DFT results

formula & symmetry & system & functional & result \\
\hline
YGe3 & Pm-3m & - & r²SCAN & density 6.40 g/cm3; formation energy with respect to competing phases 184 meV atom⁻¹; cohesive energy E_c 4.27 eV per atom; density of states at the Fermi energy 0.53 per eV per atom \\
chalcopyrite copper aluminum selenide & - & (101) surface & r2SCAN+rVV10 & surface energy 0.6 J/m^2 \\